Mg2PBr [R3m], -1% biaxial strain in the (11-20) plane by PBE (remark: doubtful) → hole conductivity effective mass (directional harmonic mean) 0.372 m_0
TiO2 [P3221], on the lattice of GeO2 by LDA → calculated band gap 3.28 eV; vs experiment: unstrained TiO2 (phase not stated): band gap = 3.04 eV
MoWS2Te2 [P-6m2], -0.5% uniaxial strain along [0001] by PBE+D3(BJ) → mean transverse normal strain 0.030 %
LiSmCrO4 [C2] by PBE+U → heat of formation -2.70 eV/atom
NaSbO3 [Pm-3m] by MACE-MPA-0 (machine-learned potential) → heat of formation -1.65 eV/atom
ScB3N4 [P-43m], on the lattice of AlB3N4 by PBEsol → mean nearest-neighbour distance 1.630 Å, mean bond length between the Sc site and its 4 nearest neighbours 1.864 Å
MnCoNi2B4 (manganese cobalt nickel boride) [Pm] by SevenNet-l3i5 (machine-learned potential) (remark: without LO-TO splitting) → highest-frequency Γ mode without LO–TO splitting 716 cm-1
Pb2ZrHfO6 (lead zirconium hafnium oxide) [Pmm2], -1% biaxial strain in the (001) plane by HSE06@PBE → calculated Eg^dir 3.813 eV
ScGaO3 [R3c] by PBEsol (remark: doubtful) → hole conductivity effective mass (directional harmonic mean) 1.914 m_0
Na2SeO [P-6m2], at 5 GPa by PBE → average volume per atom 17.2 Å³ per atom
InAlS3 (indium aluminum sulfide) [R-3] by PET-OMAD-S (machine-learned potential) (remark: without LO-TO splitting) → highest-frequency Γ mode without LO–TO splitting 376 cm-1
ordered Sc0.5Ga0.5N [P3m1] by PBE → heat of formation -1.21 eV/atom
Ir2PtPdSi4 (iridium platinum palladium silicide) [Pm], +0.8% biaxial strain in the (001) plane by PET-MAD-S 1.6 (machine-learned potential) → strain energy 1.839 meV per atom, avg. in-plane stress (+ = tension) 2.493 GPa
BaAs2 [P6/mmm] by PBEsol (remark: doubtful) → average vF 4.326 10⁵ m/s
TaNbS5 (tantalum niobium sulfide) [I4mm] by PBE → theoretical density 2.987 g/cm³, mean nearest-neighbour distance 2.331 Å, unit cell dimension a 6.498 Å, c-axis length 11.43 Å, mean bond length between the S site and its 2 nearest neighbours 2.351 Å
Tl6PSbO6 [Cm] by PBE → heat of formation -0.99 eV/atom